When a (100) slab of tetragonal strontium palladium germanide (SrPd2Ge2) (I4/mmm) (8.7 Å slab) is calculated with LDA (remark: doubtful: it includes the strain energy of another functional's geometry), the surface energy is 1.12 J/m^2. When a (11-20) slab of rhombohedral intermetallic PtAuAg2 (R-3m) (7.0 Å slab) is calculated with EAM (force field), the surface energy is 1.44 J/m^2.